Simulation summary

According to r2SCAN+rVV10 with HSE06 band edges, Eu on the Ca site in Sr₂CaP₂ (No. 72) has a free-to-bound emission linewidth at room temperature (electron capture in charge state +1) of 0.28 eV.

At the DFT (r2SCAN) level, a (110)-oriented Ti₂Rh₆B surface (No. 225) (terminated by 2 Rh, with Ti₂Rh₂B beneath) shows a scalar surface stress ½ Tr f (positive if tensile) of 0.7 N/m.